First-principles data

Calculations on the (100) surface of CdSnZn2Te4 (C2/m) (13.7 Å film) with r2SCAN yield a vacuum work function of 4.58 eV.
With PBEsol+DMFT, we obtain for rhombohedral VNb3Te8 (R-3m) (remark: not the ground state) a long-time d-shell moment in the paramagnet (maximum over sites) of 1.980 Bohr magnetons and a largest instantaneous d-shell magnetic moment of 2.550 Bohr magnetons.
With r2SCAN, we obtain for Hg substituting for Al (3-fold site) in IrAl3 (P63/mmc) (4.17% Hg) a unit-cell parameter a of 4.306 Å, a lattice parameter c of 7.738 Å, an average distance from the dopant site to its 3 nearest neighbors of 2.648 Å and a ΔV/V (per-atom volumes) of 1.605 %.
With r2SCAN, we obtain for a neutral Te-on-Hg antisite in HgZn2Te3 (Cm) (30-atom cell) a mean radial displacement of the defect's first coordination shell (positive outward) of 0.169 Å and a maximum host-atom displacement of 0.302 Å.
With PBEsol, we obtain for tetragonal GaAl3Mn4Ge4 (I4mm) a mixing energy relative to MnGaGe and MnAlGe in the P4/nmm structure of -0.108 meV per atom, a Poisson's ratio (Voigt–Reuss–Hill average) of 0.290, an aggregate compressional wave velocity VP of 5.975 km/s, a polycrystalline shear wave velocity of 3.249 km/s and a θD from elastic constants of 443.7 K.
Calculations on Si_As in rhombohedral SrLi4As2 (R-3m) (1/14 substitution) with BLYP+D3 (remark: doubtful) yield a net spin magnetisation per cell of 0.218 Bohr magnetons and a maximum site-projected spin moment of 0.074 Bohr magnetons.
With r2SCAN, we obtain for the monoclinic CuIrBa (100) surface (C2/m) (film 10.6 angstroms in thickness) a density of states N(E) averaged over approximately EF ± 0.2 eV of 0.524 states/eV per atom.
With r2SCAN+SOC, we obtain for the cubic BiCs2F6 (111) surface (Fm-3m) (film 5.4 angstroms in thickness) a vacuum work function of 5.45 eV.
With r2SCAN, we obtain for V_C^0 (site 3 of 4) in trigonal ZrHf5C4N2 (P3m1) (supercell of 48 atoms) a density of states N(E) averaged over approximately EF ± 0.4 eV of 0.200 states/eV per atom.
With rev-vdW-DF2, we obtain for Zn_Ag (next to 12 Ag) in cubic Ag7Rh (Fm-3m) (with 3.57% zinc) a density of states N(E) averaged over approximately EF ± 0.4 eV of 0.439 states/eV per atom.
Calculations on the MnP-type NiGe (001) surface (film 11.5 angstroms in thickness) with LDA yield a density of states N(E) averaged over approximately EF ± 0.2 eV of 0.464 states/eV per atom.
With PET-OMat-S+D3(BJ) (machine-learned potential), we obtain for AlGa5N5P (P1) a mean atomic volume of 12.6 Å3/atom.